Computed values

crystal	symmetry	case	functional	lattice thermal conductivity (a) [W/(m K)]	lattice thermal conductivity (b) [W/(m K)]	lattice thermal conductivity (c) [W/(m K)]
La4Ni3O8	I4/mmm	at 300 K	r2SCAN+U	5.8	5.8	3.1